## Sn2ZrSe4Te2 in P-3m1, #164
vdW-DF2 results
volume: 32 Å³/atom

## Nb3CrC2N2 in P3m1, #156
PBEsol results
volume: 10 Å³/atom

## TeSe in P1, #1
r2SCAN+D3(BJ) results
volume: 30 Å³/atom

## TaPd5Zn4 in P4/mmm, #123
r2SCAN+rVV10 results
volume: 14 Å³/atom

## α-oxygen (O), C2/c before relaxation
r2SCAN+D3(BJ) results
remark: doubtful
volume: 17 Å³/atom

## PuPd3C in Pm-3m, #221
PET-OMat-S (machine-learned potential) results
volume: 16 Å³/atom

## PbMgSeTe in Pmn21, #31
SCAN results
volume: 31 Å³/atom

## VNi7Ge2 in I4/mmm, #139, at a pressure of 4 GPa
AM05 results
volume: 12 Å³/atom